First-principles data

rev-vdW-DF2 gives the reaction CH3CH2OH* + F* → CH3CH2O* + HF* on Mo(110) precovered with 10.7 F per nm² (1.12 nm² cell) (remark: this method missed its lab check on clean surfaces' barriers; the layer has a lower arrangement that the search missed) a TS energy shift, covered minus clean surface, gas-referenced of 0.33 eV. r2SCAN+rVV10//rev-vdW-DF2 predicts that the reaction Ru(tmm)(CO)3* → Ru(CO)3* + tmm* on Ru(0001) precovered with 10.1 O per nm² (1.59 nm² cell, tmm: trimethylenemethane) (remark: the same calculation in rev-vdW-DF2 missed its lab check on clean surfaces' barriers; the barrier may be far too high, as the path may not begin at the reactant's lowest pose; DFT didn't follow the whole path; the clean surface's value is doubtful; it binds differently on the clean surface) has a TS energy shift, covered minus clean surface, gas-referenced of 3.54 eV.